Simulation summary

| formula | symmetry | case | functional | remark | defect relaxation volume [Å3] |
|---|---|---|---|---|---|
| Ti5Si3 | P63/mcm | Br trapped at a vacancy of Ti, the lowest of the inequivalent Ti sites, Br next to 5 Ti and 3 Si | r²SCAN | rough, from a coarse k-mesh | 12.0 |